Simulation summary

Ca4FeAl5Si6O24(OH)2 (space group No. 6) | r2SCAN+U, with HSE06's ε∞ | static k value 13
CuZnW2O8 (space group No. 1) | r2SCAN, with HSE06's ε∞ | static k value 16
Be2Ge2AsP3 (space group C2) | r2SCANh | static k value 10
CaGeO3 (space group No. 2) | DFT-r2SCAN | static k value 10; vs observed: CaGeO3 (phase not stated): static permittivity = 8.9 (ceramic, at 10 GHz)
Li2ZnGeO4 (space group No. 7) | DFT-r2SCAN | static k value 7
Ga4SnO8 (space group No. 12) | r2SCANh | static k value 9
Ti3SnO8 (space group No. 3) | DFT-HSE06 | static k value 47
HgTeO4 (space group P2/c) | HSEsol | static k value 9
Rb3PtO4 (space group No. 139) | r2SCAN, with HSE06's ε∞ | static k value 9
LaLuO3 (space group Pnma) | r2SCANh | static k value 31; vs observed: static permittivity = 22 (perovskite, single crystal)
Co2FeO4 (space group No. 74) | r2SCAN+U, with HSE06's ε∞ | static k value 12
BaMo3O10 (space group No. 14) | r2SCAN+U | static k value 22
Cd5OS4 (space group No. 82) | r2SCAN+rVV10 | static k value 10
Zn(N3)2 (space group No. 5) | DFT-r2SCAN | static k value 5
CdInSbTe (space group R3m) | HSEsol | static k value 13
Tl2MnSnSe4 (space group No. 121) | r2SCAN+rVV10, with PBEsol+U's ε∞ | static k value 27